Computed values

According to r2SCAN+rVV10, Gd₂Os (P3̄m1) has a ρ_calc of 9.93 g/cm³, a ΔE vs. competing phases of 298 meV per atom, a cohesion energy of 5.60 eV per atom and a density of states at the Fermi energy of 0.34 per eV per atom.
According to r2SCAN+rVV10, TbCrTeO6 (P-31c) has a ρ_calc of 6.55 g/cm³ and a ΔE vs. competing phases of -5 meV per atom.
At the DFT (r2SCAN) level, La₂Pd₅Zn₅ (Pmmm) shows a ρ_calc of 8.70 g/cm³, a ΔE vs. competing phases of 13 meV per atom, a cohesion energy of 3.65 eV per atom and a density of states at the Fermi energy of 0.55 per eV per atom.
At the DFT (r2SCAN) level, YPdTl (P6̄2m) shows a ρ_calc of 9.99 g/cm³, a ΔE vs. competing phases of -31 meV per atom, a cohesion energy of 4.16 eV per atom and a density of states at the Fermi energy of 0.75 per eV per atom.
At the DFT (r2SCAN) level, Ba₂₄Hf₅RuO₃₆ (P3̄) shows a ρ_calc of 6.75 g/cm³, a ΔE vs. competing phases of 48 meV per atom and a cohesion energy of 5.88 eV per atom.
At the DFT (r2SCAN) level, SrCu₂Sb₂ (I4/mmm) shows a ρ_calc of 6.61 g/cm³, a ΔE vs. competing phases of 49 meV per atom, a cohesion energy of 3.39 eV per atom and a density of states at the Fermi energy of 0.35 per eV per atom.
According to r2SCAN+rVV10, NiAs-type nickel bismuthide has a ρ_calc of 11.73 g/cm³, a ΔE vs. competing phases of 4 meV per atom, a cohesion energy of 3.73 eV per atom and a density of states at the Fermi energy of 0.62 per eV per atom.
Experiment gives LaTe3 (Cmcm) a density of 6.88 g/cm³ (orthorhombic (pseudotetragonal)). At the r2SCAN+rVV10 level, lanthanum tritelluride (Cmcm) shows a ρ_calc of 6.67 g/cm³, a ΔE vs. competing phases of -13 meV per atom, a cohesion energy of 4.16 eV per atom and a density of states at the Fermi energy of 0.20 per eV per atom.
According to r2SCAN+rVV10, TbBiCl₆ (Amm2) has a ρ_calc of 4.96 g/cm³ and a ΔE vs. competing phases of 2 meV per atom.
At the DFT (r2SCAN) level, Zn2SiTe4 (I-4) shows a ρ_calc of 5.34 g/cm³, a ΔE vs. competing phases of 23 meV per atom and a cohesion energy of 2.73 eV per atom.
At the r2SCAN+rVV10 level, Pt₂Au₃ (R3̄m) shows a ρ_calc of 19.98 g/cm³, a ΔE vs. competing phases of 17 meV per atom, a cohesion energy of 4.66 eV per atom and a density of states at the Fermi energy of 0.43 per eV per atom.
According to DFT (r2SCAN), GdIrAl₂ (Cmcm) has a ρ_calc of 8.69 g/cm³, a ΔE vs. competing phases of 22 meV per atom, a cohesion energy of 5.47 eV per atom and a density of states at the Fermi energy of 0.44 per eV per atom.
At the r2SCAN+U level, Ni6GeO8 (Fm-3m) shows a ρ_calc of 6.31 g/cm³ and a ΔE vs. competing phases of 10 meV per atom.
According to DFT (r2SCAN), MgPt₂ (Fd3̄m) has a ρ_calc of 13.35 g/cm³, a ΔE vs. competing phases of 150 meV per atom, a cohesion energy of 4.92 eV per atom and a density of states at the Fermi energy of 0.65 per eV per atom.
According to DFT (r2SCAN), Sr2CuFeO6 (Fm-3m) has a ρ_calc of 5.83 g/cm³ and a ΔE vs. competing phases of 53 meV per atom.
At the DFT (r2SCAN) level, LaIrSi-type BaPtAs shows a ρ_calc of 8.75 g/cm³, a ΔE vs. competing phases of -107 meV per atom, a cohesion energy of 4.69 eV per atom and a density of states at the Fermi energy of 0.28 per eV per atom.
At the DFT (r2SCAN) level, Hf₂CP (P6₃/mmc) shows a ρ_calc of 10.95 g/cm³, a ΔE vs. competing phases of 25 meV per atom, a cohesion energy of 7.17 eV per atom and a density of states at the Fermi energy of 0.37 per eV per atom.
At the r2SCAN+U level, BaNi₄O₈ (P1̄) shows a ρ_calc of 4.76 g/cm³ and a ΔE vs. competing phases of 41 meV per atom.
At the hybrid DFT (HSE06) level, CaMg₇V₈O₁₆ (P1̄) shows a ρ_calc of 4.61 g/cm³ and a ΔE vs. competing phases of 18 meV per atom.
At the DFT (r2SCAN) level, VReO₄ (C2/m) shows a ρ_calc of 8.09 g/cm³, a ΔE vs. competing phases of -17 meV per atom, a cohesion energy of 6.09 eV per atom and a density of states at the Fermi energy of 0.21 per eV per atom.
At the DFT (r2SCAN) level, V₁₅SbSi₈O₅₆ (R3) shows a ρ_calc of 3.09 g/cm³, a ΔE vs. competing phases of 79 meV per atom and a cohesion energy of 5.88 eV per atom.
At the r2SCAN+rVV10 level, Mg₇Tl₅ (Cmmm) shows a ρ_calc of 7.10 g/cm³, a ΔE vs. competing phases of 20 meV per atom, a cohesion energy of 2.07 eV per atom and a density of states at the Fermi energy of 0.36 per eV per atom.
According to r2SCAN+rVV10, RbLiHPO₃ (C2) has a ρ_calc of 3.03 g/cm³, a ΔE vs. competing phases of -1 meV per atom and a cohesion energy of 4.53 eV per atom.
At the DFT (r2SCAN) level, Mn6CoRu (Cmmm) shows a ρ_calc of 7.55 g/cm³, a ΔE vs. competing phases of 23 meV per atom, a cohesion energy of 3.94 eV per atom and a density of states at the Fermi energy of 0.35 per eV per atom.
At the r2SCAN+rVV10 level, Bi4GeS7 (P-3m1) shows a ρ_calc of 6.26 g/cm³, a ΔE vs. competing phases of 55 meV per atom and a cohesion energy of 3.36 eV per atom.
According to DFT (r2SCAN), SrMg9Ag3 (C2/m) has a ρ_calc of 3.63 g/cm³, a ΔE vs. competing phases of 19 meV per atom, a cohesion energy of 2.12 eV per atom and a density of states at the Fermi energy of 0.46 per eV per atom.
According to r2SCAN+rVV10, KSbO₂ (C2/c) has a ρ_calc of 4.42 g/cm³ and a cohesion energy of 4.05 eV per atom.
At the DFT (r2SCAN) level, CaLaNiFeO6 (Pc) shows a ρ_calc of 5.90 g/cm³, a ΔE vs. competing phases of -6 meV per atom and a cohesion energy of 5.63 eV per atom.
According to DFT (r2SCAN), Ba₂Ti₅O₉ (P4/mmm) has a ρ_calc of 5.56 g/cm³, a ΔE vs. competing phases of 41 meV per atom, a cohesion energy of 6.46 eV per atom and a density of states at the Fermi energy of 0.24 per eV per atom.
At the r2SCAN+rVV10 level, PbPo2 (I4/mcm) shows a ρ_calc of 9.75 g/cm³, a ΔE vs. competing phases of 66 meV per atom, a cohesion energy of 2.83 eV per atom and a density of states at the Fermi energy of 0.19 per eV per atom.
According to r2SCAN+rVV10, La₄Pt₂I (R3̄m) has a ρ_calc of 7.59 g/cm³, a ΔE vs. competing phases of 73 meV per atom, a cohesion energy of 5.45 eV per atom and a density of states at the Fermi energy of 0.91 per eV per atom.
At the r2SCAN+rVV10 level, InTaF₆ (Fm3̄m) shows a ρ_calc of 3.38 g/cm³, a ΔE vs. competing phases of 64 meV per atom and a cohesion energy of 5.08 eV per atom.